Computed values

Within PBEsol on r2SCAN+rVV10 geometries, a shorted capacitor of polar (Pca21) Hf0.5Zr0.5O2 (001) between Mo(110) electrodes (8 cation planes thick, ordered alloy, bcc Mo strained to fit the film, abrupt single-domain model, polarization counted from cubic fluorite, with W in place of the metal of the electrode's first plane at its top interface, polarized toward the top interface) (remark: not checked against measurements) is found to have a ΔSBH_n (top interface, relative to unmodified) of 0.47 eV.